{"compound": "TaGeAs", "space_group": "P4/nmm", "method": "DFT-LDA", "K0 [GPa]": 169}
{"compound": "monoclinic potassium chromium oxide KCr₂O₄", "space_group": "P2₁/m, #11", "method": "r²SCAN+U", "K0 [GPa]": 89}